When a surface Co atom (bonded to 7 Si, and to S of the adsorbate; 0.5 Å below the adsorbate-free surface's top heavy atom) beside reacted H2S (split into SH (on Co and Si) and H (on Co)) on adsorbate-free (111) surface of CoSi2 with Si/Co/Si as its top three atomic layers (coverage 0.91 per nm²) is calculated with r2SCAN ΔSCF on r2SCAN+rVV10 geometries (remark: its lab check passed, but had no case like this; its calibration, in a metal, may not carry over; other products may be lower), the Co 2p3/2 BE (vs. EF, one-point calibration to experiment) is 778.37 eV. When a surface Co atom (bonded to 9 Co, and to C and N of the adsorbate; level with the adsorbate-free surface's top heavy atom) beside the adsorbed product of the step aniline → NHPh* + H* (aniline dissociates at a bond to H) on adsorbate-free Co (0001) facet (coverage 1.19 per nm²) is calculated with r2SCAN ΔSCF on r2SCAN+rVV10 geometries (remark: its lab check passed, but had no case like this; its calibration, in a metal, may not carry over; the product may have lower forms; about the mean of a spin-split line), the Co 2p3/2 BE (vs. EF, one-point calibration to experiment) is 778.35 eV.